{"formula": "trigonal AsSeCl", "sg": "P3m1, trigonal", "xc": "PET-MAD-S 1.6+D3(BJ) (machine-learned potential)", "remark": "without LO-TO splitting", "highest-frequency Γ mode without LO–TO splitting [cm-1]": 279}
{"formula": "tetragonal NiCuSn4", "sg": "P4/mmm, tetragonal", "xc": "AM05", "formation energy [eV/atom]": 0.0}
{"formula": "monoclinic Sr2SnPbSi", "sg": "Pm, monoclinic", "case": "(010) biaxial strain, ε = +2.4%", "xc": "r2SCAN+SOC", "mean atomic volume [Å³ per atom]": 32}
{"formula": "rhombohedral ordered InAs0.4Sb0.6", "sg": "R3m, rhombohedral", "xc": "PET-OMAD-S (machine-learned potential)", "lowest optical phonon frequency at Γ (imaginary shown as negative) [cm-1]": 27.00}
{"formula": "rhombohedral Al4BAs5", "sg": "R3m, rhombohedral", "xc": "HSE06", "calculated direct band gap [eV]": 1.149}
{"formula": "Sn3Ge4C", "sg": "P3m1", "case": "at 3 GPa", "xc": "HSE06", "mean atomic volume [Å³ per atom]": 23}
{"formula": "Mg4SiGeO8", "sg": "P3m1", "xc": "PBEsol", "direction-averaged optical dielectric constant": 3.007, "orientation-averaged phonon thermal conductivity at 300 K [W/m·K]": 5.919, "lattice thermal conductivity perpendicular to the c axis at 300 K [W/m·K]": 4.463, "κ_L,c(300 K) [W/m·K]": 8.832, "lattice thermal conductivity (κ_xx + κ_yy + κ_zz)/3 at 300 K with one isotope per element [W/m·K]": 6.014, "long-wavelength refractive index n_∞ averaged over polarisation directions": 1.734}
{"formula": "monoclinic TlAuI2", "sg": "C2/m, monoclinic", "case": "uniaxial strain ∥ [001]: +1%, transverse dimensions constant", "xc": "HSE06", "calculated electronic band gap [eV]": 2.5}